Calculated properties

S on O's site next to Ti on Hf's site in monoclinic HfO2 in P21/c (charge -2, spin 1, on the O site with 3 Hf at a mean 2.08 Å, about C1 symmetry, nucleus: O with 3 Hf at 2.09 to 2.21 Å and 1 Ti at 2.16 Å, 2.16 Å from the atom with the most spin) was studied in PBEsol on HSE06 geometries, where its isotropic ¹⁷O hyperfine constant A<sub>iso</sub> equals 1.55 MHz, its anisotropic ¹⁷O hyperfine coupling constant b (A∥ = a + 2b) equals -1.65 MHz, its ¹⁷O nuclear quadrupole coupling e²Qq/h equals 0.41 MHz and its N↑ − N↓ in the atom's Voronoi cell equals 0.052 electrons.
A Si atom (bonded to 2 H, and to O of the surface) of intact adsorbed SiH2 on α-quartz SiO<sub>2</sub>(0001) with a geminal silanol surface concentration of 9.7 × 10¹⁴ cm⁻² (adsorption density 0.70 nm⁻²) was studied in HSE06 ΔSCF on r2SCAN+rVV10 geometries (remark: not checked against measurements), where its Si 2p3/2 chemical shift referenced to the silicon atom bonded to 2 H in the free SiH<sub>2</sub> molecule equals -2.56 eV.
Within G₀W₀@r2SCAN + r2SCAN+rVV10 relaxation energies, a Ni<sub>Mo</sub> center in 2H-molybdenum diselenide (remark: less sure for a partly filled d or f shell; not converged with the cell's size; not checked against measurements) is found to have a (0/-1) defect level above the top of the valence band of 0.54 eV.
Within r²SCAN, an O atom (bonded to 3 In and 1 Ga; 3.13 Å from the defect) at interstitial H (charge -1; as H on metal; nearest metals In at 1.9 Å, In at 2.2 Å, Ga at 2.9 Å, Zn at 2.9 Å and In at 3.1 Å) in amorphous mixed oxide of indium, gallium and zinc in the atomic proportions 10:1:1 (remark: not checked against measurements; a learned potential made the glass; usually not the lowest form at this charge; without the cell's charged background, about 0.2 eV higher per unit of positive charge; with the core hole its sign may differ) is found to have an O 1s XPS binding energy shift (initial-state approximation) referenced to the mean of all O sites in the defect-free film of 0.21 eV and an O 1s binding energy shift in the initial-state approximation, relative to the same atom without the defect of 0.07 eV.
Within r2SCAN+rVV10, the m-ZrO<sub>2</sub>(101) surface (P21/c phase) (Δμ<sub>w</sub> = -1.5 eV relative to an isolated H2O molecule at 0 K, most stable of the terminations sampled) (remark: not checked against measurements) is found to have a water coverage of 4.8 H2O per nm².
Within r2SCAN+rVV10, single Sr atom on S-deficient freestanding monolayer 1T-HfS<sub>2</sub>, with a closest pair of S atoms removed from the top and bottom surfaces (remark: not checked against measurements; assumes that the spin changes freely) is found to have a through-sheet diffusion barrier from where the atom lands of 2.11 eV.
acetic acid adsorbed on hydroxylated α-Al2O3(1-102), with 4.1 terminal OH and 4.1 bridging OH per nm² (0.82 intact molecules per nm²) was studied in r2SCAN+rVV10 (remark: a bond of the surface opens), where its net charge of the adsorbed species by Bader partitioning equals -0.35 e and its vacuum level shift upon adsorption equals -0.40 eV.
Within PBE0-D3(BJ)/SMD//B3LYP-D4, the breaking of the germanium–silicon bond of GeH(OH)<sub>2</sub>-SiH<sub>3</sub>, a cluster mimicking SiGe, by the F⁻ anion with the NH<sub>4</sub>⁺ cation in water (associative mechanism, 3 additional explicit waters, preformed etchant complex at 1 mol/L) (remark: this method missed its lab check) is found to have a G(product complex) − G(separated reactants) at 25 °C of 29.7 kJ/mol.